Simulation summary

Within r²SCAN+U+rVV10, Mn<sub>3</sub>H<sub>13</sub>P<sub>7</sub>O<sub>17</sub> (P1) is found to have an enthalpy of formation of -1.53 eV/atom.

Within DFT-r2SCAN, In<sub>4</sub>Hf<sub>9</sub>N<sub>6</sub> (P-3m1) is found to have an enthalpy of formation of -1.29 eV/atom.

Within DFT-r2SCAN, ZrFe<sub>2</sub>Si<sub>2</sub> (I4/mmm) is found to have an enthalpy of formation of -0.56 eV/atom.

ZnIn<sub>4</sub>As<sub>4</sub>Te (Cc) was studied in DFT-r2SCAN, where its enthalpy of formation equals -0.39 eV/atom.

Within r²SCAN+U, ZnV<sub>3</sub>O<sub>8</sub> (C2/m) is found to have an enthalpy of formation of -2.27 eV/atom.

Within DFT-r2SCAN, SrLa<sub>2</sub>Rh<sub>4</sub>As<sub>4</sub> (Pmmm) is found to have an enthalpy of formation of -1.10 eV/atom.

Within DFT-r2SCAN, TiGe (Fm-3m) is found to have an enthalpy of formation of -0.54 eV/atom.

AuIn<sub>11</sub>Si<sub>12</sub>Se<sub>36</sub> (C2) was studied in HSE06+D3, where its enthalpy of formation equals -0.56 eV/atom.